First-principles data

Zr3Pt4P4 (I-42m) by BLYP (remark: doubtful: it includes the strain energy of another functional's geometry) -> formation energy -0.81 eV per atom
calcium copper oxide (CaCu$_2$O$_3$) (Cmmm) by r²SCAN-L -> volume 11.9 Å³ per atom
RbCsTe (P4/nmm) by r2SCAN meta-GGA -> formation energy -1.15 eV per atom
Y$_3$AsBi$_2$ (P-3m1) by MACE-MPA-0 (machine-learned potential) -> bulk modulus 58 GPa